Calculated properties

Formula	Case	Method	Remark	Co 2p3/2 BE shift from the substrate signal [eV]	ΔBE_initial(Co 2p3/2) vs. substrate peak [eV]	Co 2p3/2 XPS shift due to final-state effects, measured from the substrate's own peak [eV]
pristine cobalt (0001) substrate	surface Co atom (bonded to H and 9 Co; level with the adsorbate-free surface's top heavy atom; one of 2 alike) beside reacted PhSH (split into C6H5S (on Co) and H (on Co)), 1.19 nm⁻² coverage	r2SCAN ΔSCF on r2SCAN+rVV10 geometries	its lab check passed, but had no case like this; other products may be lower; about the mean of a spin-split line	-0.04	-0.06	0.02